First-principles data

r2SCAN+rVV10 gives the (110) surface of GdTe (Fm-3m) (ending in half a plane of GdTe over GdTe) a mean in-plane tensile surface stress of 0.4 N/m.

r2SCAN meta-GGA gives brannerite-type zinc metavanadate(100) (outermost layer a half-occupied layer of Zn, subsurface O) a mean in-plane tensile surface stress of -2.2 N/m.

r2SCAN meta-GGA gives Heusler ScPd₂Al(111) (outermost layer a half-occupied layer of Al, subsurface Pd) a mean in-plane tensile surface stress of 0.2 N/m.

r2SCAN meta-GGA predicts that the (110) surface of PrTi2Al20 (Fd-3m) (ending in 1.5 Al (out of 5 Al) over half a plane of TiAl, 2 Al, 3.5 Al (out of 5 Al) and PrTiAl5) has a mean in-plane tensile surface stress of 1.6 N/m.